Simulation summary

We ran PBE0@PBE on wurtzite aluminum nitride and found that its computed band gap E<sub>g</sub> is 6.00 eV. Experimentally, it has a band gap of 6.2 eV (2H, direct).
We ran r2SCAN on the (111) surface of Cs2SnI6 (space group Fm-3m) (6.7 Å film) (remark: doubtful: it includes the strain energy of another functional's geometry) and found that its specific surface energy is 0.06 J m-2.
When TiNbO<sub>4</sub> (space group Cm) is calculated with LDA, the volume is 12.2 A^3/atom.
We ran PET-OMAD-S (machine-learned potential) on SnSi<sub>2</sub>Ge<sub>3</sub> (space group P3m1) and found that its G<sub>H</sub> is 35.61 GPa, its polycrystalline Young's modulus (Hill) is 90.20 GPa, its second-order elastic constant C<sub>11</sub> is 117.0 GPa, its second-order elastic constant C<sub>12</sub> is 39.47 GPa, its second-order elastic constant C<sub>13</sub> is 34.69 GPa and its second-order elastic constant C<sub>33</sub> is 127.9 GPa.
When a (11-20)-oriented film of CsRbI<sub>2</sub> (film thickness ~11 Å, {110}-oriented with respect to the parent cubic axes) is calculated with r2SCAN, the ionisation energy is 5.47 eV.
When cadmium tin phosphide (space group P3m1) is calculated with PET-OMat-S (machine-learned potential), the G<sub>H</sub> is 21.84 GPa, the polycrystalline Young's modulus (Hill) is 57.29 GPa, the second-order elastic constant C<sub>11</sub> is 80.47 GPa, the second-order elastic constant C<sub>12</sub> is 45.61 GPa, the second-order elastic constant C<sub>13</sub> is 26.30 GPa and the second-order elastic constant C<sub>33</sub> is 98.66 GPa.
When a (100)-oriented KCdSb surface (space group P4/nmm) (11.9 Å thick film) is calculated with RPBE, the ionisation energy is 3.02 eV.
We ran r2SCAN on a Cl atom occupying an O lattice site in a sheet of vanadium(III) oxybromide (12.5% Cl-doped) (remark: doubtful) and found that its work function φ is 5.38 eV.
When a Pb atom occupying a Ti lattice site in HfTiN<sub>2</sub> (space group P4/mmm) (1/8 substitution) is calculated with optB88-vdW, the N(E) within ~0.4 eV of E<sub>F</sub> is 0.361 states/eV per atom.
We ran PET-OMAD-S (machine-learned potential) on Ru<sub>2</sub>ZnSi (space group P4/mmm) and found that its second-order elastic constant C<sub>44</sub> is 113.0 GPa, its Voigt-Reuss-Hill Poisson ratio ν<sub>VRH</sub> is 0.304, its longitudinal sound speed in the polycrystalline material is 5.920 km/s, its transverse sound velocity v<sub>t</sub> of the polycrystalline aggregate is 3.142 km/s and its Debye temperature from elastic constants is 448.1 K.
When a Cl atom occupying a N lattice site (next to 4 Hf and 2 Ti) in Hf<sub>2</sub>ZrTiN<sub>4</sub> (space group Pmmm) (1/16 substitution) is calculated with PW91 (remark: doubtful: it includes the strain energy of another functional's geometry), the substitution energy is 4.74 eV.
We ran PBE on CO2 (space group P6222) and found that its density is 2.948 g cm⁻³, its average nearest-neighbour interatomic distance is 1.398 angstrom, its length of lattice vector a is 4.291 angstrom, its unit-cell edge length c is 4.663 angstrom and its avg. distance from C to its 4 NNs is 1.398 angstrom. Experiment gives CO2 (cubic, Pa-3) a density of 1.56 g/cm³ (194 K).